Calculated properties

ScGaN2 (Pmn21) / r2SCAN / calculated E_g 0.46 eV
triclinic aluminum molybdenum oxide (Al4Mo6O15) (P1, #1) / r2SCAN+U / calculated E_g 1.05 eV
KNi2O4 (P21/m) / r2SCANh / calculated E_g 1.42 eV
triclinic nickel chromium zirconium oxide (NiCr2ZrO6) (P-1, #2) / r2SCAN+U / calculated E_g 3.02 eV
trigonal strontium iodide (SrI2) (P-3m1, #164) / HSE06 / calculated E_g 4.66 eV
tetragonal gold indium telluride (AuInTe2) (P42/mbc, #135) / r2SCAN+rVV10 / calculated E_g 0.00 eV
B3N3I2 (C2) / HSE06 / calculated E_g 1.91 eV
orthorhombic lanthanum borate / DD-r2SCANH with spin-orbit coupling / calculated E_g 8.08 eV